Calculated properties

SevenNet-l3i5 (machine-learned potential) predicts that the (010) NbW2Mo2 surface (Cm, monoclinic) (9.0 Å thick) has a γ_surf of 2.76 J/m2. MEAM (force field) gives the (100) PdNi5 surface (C2/m, monoclinic) (3.8 Å thick) a γ_surf of 1.85 J/m2. DFT (PBEsol) predicts that the (11-20) GaBAsSb surface (R3m, rhombohedral) (7.7 Å thick) has a γ_surf of 0.80 J/m2. DFT-LDA predicts that the (111) surface of Mo (Im-3m) (5.4 Å film) (remark: doubtful: it includes the strain energy of another functional's geometry) has a γ_surf of 3.53 J/m2. Measurements on Mo (bcc, Im-3m) find a mean surface energy of 2.2 J/m². PET-OMAD-S (machine-learned potential) predicts that the (11-20) surface of TaNbC2 (P-6m2) (3.7 Å film) (remark: doubtful) has a γ_surf of 2.22 J/m2. DFT (PBE) predicts that the (001) ordered ZrGe0.5Si1.5 surface (C2/m, monoclinic) (22.3 Å thick) has a γ_surf of 1.24 J/m2. DFT (PBE) predicts that the (11-20) ordered PbS0.5Se0.5 surface (R-3m, rhombohedral) (6.5 Å thick) has a γ_surf of 0.52 J/m2. DFT (PBE) predicts that the (0001) trigonal Te surface (13.9 Å thick) has a γ_surf of 0.46 J/m2. r²SCAN+rVV10 predicts that the (010) TiMo2 surface (Fmmm, orthorhombic) (6.9 Å thick) (remark: doubtful: it includes the strain energy of another functional's geometry) has a γ_surf of 2.94 J/m2. DFT (PBE) gives the (100) LiFeAs surface (P4/nmm, tetragonal) (3.8 Å thick) a γ_surf of 1.01 J/m2. PW91 predicts that the (010) Al3As2Sb surface (Imm2, orthorhombic) (12.5 Å thick) (remark: doubtful: it includes the strain energy of another functional's geometry) has a γ_surf of 0.71 J/m2. DFT (PBE) gives the (001) ordered Ge0.5Si0.5O2 surface (P21/c, monoclinic) (4.7 Å thick) a γ_surf of 1.39 J/m2. DFT (PBEsol) gives the (100) Hf3C2N surface (C2/m, monoclinic) (20.5 Å thick) a γ_surf of 1.76 J/m2. DFT (PBEsol) gives the (100) CaMn2Ge2 surface (I4/mmm, tetragonal) (3.9 Å thick) a γ_surf of 1.58 J/m2. DFT (PBE) predicts that the (010) Sc2AlN3 surface (Immm, orthorhombic) (8.9 Å thick) has a γ_surf of 1.02 J/m2. EAM (force field) predicts that the (10-10) C14 TaCo2 surface (P63/mmc, hexagonal) (8.3 Å thick) has a γ_surf of 2.35 J/m2. PW91 predicts that the (010) GaAlS3 surface (Cc, monoclinic) (6.4 Å thick) (remark: doubtful: it includes the strain energy of another functional's geometry) has a γ_surf of 0.41 J/m2. DFT (PBE) gives the (100) surface of TaNbCTe (Imm2) (4.8 Å film) a γ_surf of 1.06 J/m2. PET-MAD-S 1.6+D3(BJ) (machine-learned potential) predicts that the (010) surface of In2Al2N3As (Cm) (7.0 Å film) has a γ_surf of 1.07 J/m2. DFT (PBEsol) predicts that the (110) surface of SnPbS2 (P4/mmm) (5.9 Å film) has a γ_surf of 0.13 J/m2. DFT (PBE) gives the (0001) surface of C40 TaSi2 (P6422) (4.4 Å film) (remark: doubtful: it includes the strain energy of another functional's geometry) a γ_surf of 2.16 J/m2. DFT (PBE) gives the (010) CoNiGeSi surface (P21/m, monoclinic) (4.9 Å thick) (remark: doubtful: it includes the strain energy of another functional's geometry) a γ_surf of 1.91 J/m2. DFT (PBE) predicts that the (100) BaBiO2Br surface (I4mm, tetragonal) (4.1 Å thick) (remark: doubtful: it includes the strain energy of another functional's geometry) has a γ_surf of 0.32 J/m2. PET-OMat-S (machine-learned potential) predicts that the (111) L12 ScAl3 surface (9.4 Å thick) has a γ_surf of 1.13 J/m2.